formula	system	theory	remark	result
reaction Ru(C6H6)(chd)* + O* → Ru(cyclo[CCHCHCHCHCH])(chd)* + OH* on Ru(0001) precovered with 7.5 O per nm²	1.59 nm² cell, chd: 1,3-cyclohexadiene	r2SCAN+rVV10//rev-vdW-DF2	the same calculation in rev-vdW-DF2 missed its lab check on clean surfaces' barriers; a lower path, on which other bonds change too, may exist	activation energy relative to the separately adsorbed reactants 1.73 eV
the reactant complex of the gas-phase ligand exchange Co(acac)2 + AlH(CH3)2 → CoH(acac) + Al(acac)(CH3)2	quartet; acac: acetylacetonate	ωB97X-D3(BJ)	-	Al–O separation for the bond created by the reaction 1.95 angstrom; Al-O Mayer bond order (bond formed by the reaction) 0.40
rhombohedral (R3m) InGaZnO4 in which 6.25% of the Zn is replaced by Sc ([Sc] = 7.7×10²⁰ cm⁻³)	Ga and Zn on separate crystal planes, periodically arranged neutral dopants, cell fixed to the undoped r2SCAN one, spin-orbit interaction omitted	r2SCAN	the same calculation in HSE06 missed its lab check	optical effective mass for E ∥ c (pure host, rigid bands, equal electron count) 0.395 m0; m_opt,⊥c (undoped host, RBA, matched electron concentration) 0.389 m0
an As vacancy near the interface of Al2O3 on As-terminated In0.5Ga0.5As(001)	6.8 Å into the In0.5Ga0.5As from interface 1, the upper As-terminated (001) face of In0.5Ga0.5As against Al2O3, at a site bonded to 2 Ga + 2 In	HISS	one site in one model; one charge is only metastable; the defect moves or rebonds away from this site; includes a wider rearrangement of the stack; not converged with the cell's size; the same calculation in HSE06 missed its lab check	Fermi level position above the In0.5Ga0.5As VBM where the stable charge state changes between -2 and -3 0.89 eV